Simulation summary

Formula, Symmetry, System, Method, Remark, Result
Al-doped antipolar orthorhombic Pbca ZrO2 with 12.5% Al on the cation sites and 3.12% charge-compensating O vacancies on the O sites, -, "clamped to the polar phase's (111) plane at 0% biaxial strain, in its own lowest orientation, one quasi-random Zr28Al4O62 cell", r2SCAN+rVV10, not checked against measurements, shortest edge of the pseudocubic cell 5.006 Å; middle edge of the pseudocubic cell 5.070 Å; longest edge of the pseudocubic cell 5.190 Å
bare Co(0001) surface, -, "intact adsorbed H2S, coverage 1.19 per nm²", r2SCAN on r2SCAN+rVV10 geometries, "at best metastable, as a reacted form is lower", work function with the adsorbate 3.93 eV
A-type lanthanum sesquioxide, -, "Ni replacing La (Ni_{La}), charge 0, spin 3/2, about C3v symmetry, nucleus: O with 1 Ni at 1.94 Å and 3 La at 2.35 Å, 1.94 Å from the atom with the most spin", HSE06, -, net p spin on the atom (in its PAW sphere) 0.137 electrons
initially bare (110) surface of rutile SnO2 after exchanging 4.7 oxygen atoms per square nanometer for 2 fluorine atoms apiece, -, 1.29 nm² cell, r2SCAN+rVV10, from a provisional projection; sensitive to the slab's thickness, mean F-Sn ICOHP (added F bonded to 1 Sn) -6.09 eV; mean F-Sn bond order ICOBI (added F bonded to 1 Sn) 0.60
Ta (elemental tantalum), "Im-3m, #229", Zn impurity, r²SCAN, this method missed its lab check, "equilibrium activation energy of diffusion as an interstitial, from its most stable site 3.63 eV"
rock salt lead monoselenide, "Fm-3m, #225", As interstitial defect (As_{i}), DD-RSH-CAM, a lower state may be missing; a charge may not be stable; a further charge may be stable; this method missed its lab check, highest stable charge 3 e
"otherwise H-covered Si(001)-2×1, with its top layer of Ge", -, "reaction B(C2H5)2* → BH(C2H5)* + C2H4(g) (β-hydride elimination; the group's β H atom goes to the B atom that bore the alkyl) at the two atoms of one dimer (Ge-B(C2H5)2 and Ge-H), 2.36 nm² cell", r2SCAN+rVV10, not checked against measurements, reaction energy (to the separated products) 1.73 eV
thallium-doped InAs (F-43m) with a dopant concentration of 2.8×10²⁰ atoms/cm³ (1.56% of the indium replaced), -, "periodic array of neutral dopants, at the undoped r2SCAN+rVV10 lattice, no spin-orbit coupling", r²SCAN, not checked against measurements, "band velocity relative to the undoped band's (corrected for the array's band folding, conduction band, at the level that one electron per dopant would reach) 0.99; spectral weight kept by the unfolded band (conduction band, at the level that one electron per dopant would reach) 98 %; share of the band on Tl (conduction band, at the level that one electron per dopant would reach) 3.9 %; share of the band on the replaced atom before doping (conduction band, at the level that one electron per dopant would reach) 1.0 %"
gas-phase insertion reaction of GeH2 with AlF3 giving Al(GeH2F)F2, -, -, transition-state theory with Eckart tunneling on PBE0-D3(BJ)//ωB97X-D3(BJ), "the same calculation in ωB97M-V missed its lab check on rates; overstated, as the saddle lies below the reactants; may be far slower at low pressure", "log10 of the rate constant in cm³ molecule⁻¹ s⁻¹ (100 °C, high-pressure limit) -9.5; log10 of the rate constant in cm³ molecule⁻¹ s⁻¹ (200 °C, high-pressure limit) -9.4; log10 of the rate constant in cm³ molecule⁻¹ s⁻¹ (300 °C, high-pressure limit) -9.4; log10 of the rate constant in cm³ molecule⁻¹ s⁻¹ (400 °C, high-pressure limit) -9.4"
"initially bare Ru(0001), after adsorbing 5.3 I per nm²", -, 0.76 nm² cell, rev-vdW-DF2//r2SCAN+rVV10, r2SCAN+rVV10 missed its lab check on level shifts, work function 4.21 eV; change in work function from the unmodified surface -1.02 eV
amorphous InGaZnO_x (In/Ga/Zn molar ratio 3/1/1), -, "O atom (bonded to 2 In and 1 Ga at 1.83 to 2.19 Å), defect-free, quenched sample 5", r2SCAN with semicore states, such values missed their lab check; a learned potential made the glass, quadrupole coupling C_Q of ¹⁷O 4.87 MHz
"freestanding Hf0.5Zr0.5O2 membrane with (101) faces and 6 cation layers, derived from the tetragonal P42/nmc polymorph", -, "indexed on a 3.6 × 3.6 × 5.2 Å cell, Hf and Zr in alternate planes, with 2 H2O taken up on each face, doped with 1 La for Hf and 1 interstitial H per 45 Å² cell, dopants in the outermost cation layer at the face with the higher vacuum level before doping", r2SCAN+rVV10, not checked against measurements; sensitive to the arrangement of H; the k-mesh can miss a band edge, ionisation energy (face with the higher vacuum level before doping) 6.29 eV; ionisation energy (face with the lower vacuum level before doping) 6.90 eV; electron affinity (face with the higher vacuum level before doping) 1.51 eV; electron affinity (face with the lower vacuum level before doping) 2.11 eV; calculated band gap (counting any surface states) 4.79 eV
O vacancy decorated with 2 H atoms near the amorphous HfO2/amorphous SiO2 interface, -, 0.8 Å into the amorphous SiO2 from interface 1, HSE06, one site in one model, net spin moment (charge state 0) 0.00 μB
4H-carborundum, "P6_3mc, #186", "Ti replacing Si adjacent to P replacing Si (Ti_{Si}–P_{Si}), 4H polytype, charge 0, spin 1/2, on the quasi-cubic site of Si and the quasi-cubic site of Si, about C1 symmetry, nucleus: Si with 4 C at 1.85 to 1.91 Å, 3.17 Å from the atom with the most spin", r2SCAN on HSE06 geometries, the isotropic part lacks core polarization, isotropic ²⁹Si hyperfine coupling a -31.6 MHz; axial ²⁹Si hyperfine coupling b (A∥ = a + 2b) -1.28 MHz
aqueous oxidation of the Si-Si bond of SiH2(OH)-SiH2BH3⁻ (a cluster model of boron-doped silicon) by peracetic acid, -, "3 further explicit waters, etchant at 1 mol/L, an alternative to the lowest path found, multistep oxidation", ωB97M-V/C-PCM//B3LYP-D4, this method missed its lab check, Gibbs energy barrier at 25 °C (largest rise from the reactants or any minimum reached first) 106.3 kJ/mol
amorphous InGaZnO_x (In/Ga/Zn molar ratio 10/1/1), -, hydroxyl's O at interstitial H (charge -1; with two electrons trapped on metals), LAK ΔSCF on r2SCAN geometries, a learned potential made the glass; most sites may ionize in a larger cell; some sites aren't minima in HSE06; most sites include a lasting rearrangement of the glass; most sites are probably less stable than at charge +1, scatter (1σ) of the core-level O 1s binding-energy shift (over 30 sites) 0.47 eV
zinc blende indium monophosphide, -, "In vacancy adjacent to O replacing P (V_{In}–O_{P}), charge -1, spin 1/2, about Cs symmetry, nucleus: P with 4 In at 2.56 to 2.57 Å, 4.05 Å from the atom with the most spin", r2SCAN on HSE06 geometries, the isotropic part lacks core polarization, isotropic ³¹P hyperfine coupling a 35.5 MHz; axial ³¹P hyperfine coupling b (A∥ = a + 2b) 15.1 MHz
tellurobismuthite (dibismuth tritelluride), -, K interstitial defect (K_{i}), HSE06, -, "distance from the K atom to its nearest neighbour, Te (charge +1) 3.15 Å"
atomic Br adsorbed on Al-terminated D023-ZrAl3(110), -, -, RPBE//rev-vdW-DF2, the same calculation in rev-vdW-DF2 missed its lab check, adsorption energy (negative if bound) -3.22 eV; formation energy (against HBr(g) and H2(g)) -1.63 eV
prereaction complex for gas-phase formation of RhH(SH)Cl3 from RhCl3 and H2S by oxidative addition (OA), -, singlet, ωB97M-V//ωB97X-D3(BJ), not checked against measurements; a ground state's spin is unsure, enthalpy at 298 K relative to the separated reactants -104.6 kJ/mol
AuAl2 (gold dialuminide), "Fm-3m, #225", "Ru replacing Al (Ru_{Al}), rich limits set by the pure elements or spontaneous vacancies, ignoring other compounds", optB86b-vdW on r2SCAN geometries, not checked against measurements, "solution energy (Au-rich, Ru from bulk Ru) 1.53 eV; solution energy (Al-rich, Ru from bulk Ru) 2.19 eV"
gas-phase ligand-exchange reaction HfHF3 + SiH4 → HfH2F2 + SiH3F, -, -, PBE0-D3(BJ)//ωB97X-D3(BJ), not checked against measurements; the saddle lies below the separated products, "activation enthalpy at 298 K (from separated reactants, singlet path) 91.7 kJ/mol"
product complex of the gas-phase protolysis NiCp2 + PH3 → Ni(PH2)Cp + CpH, -, triplet, ωB97X-D3(BJ), -, entropy at 298 K and 1 bar relative to the separated reactants -109.8 J/(mol K); total Hirshfeld charge on the first reactant's atoms 0.20 e; net spin population on the first reactant's atoms 1.82
oxygen vacancy (V_O) in the vicinity of the β-Ga2O3(-201)/amorphous SiO2 interface, -, "5.1 Å into the amorphous SiO2 from interface 1, total charge 0, reaction: Si-Si + H2O → Si-OH + H-Si", r2SCAN + harmonic transition-state theory, "one path at one site in one model; an end point may not be fully relaxed; the path dips below its end; only H's modes are counted, with one too many at the saddle; no tunnelling; not checked against measurements", "kinetic isotope effect on the reverse rate, hydrogen over deuterium (at 125 °C) 1.2; kinetic isotope effect on the reverse rate, hydrogen over deuterium (at 400 °C) 1.1"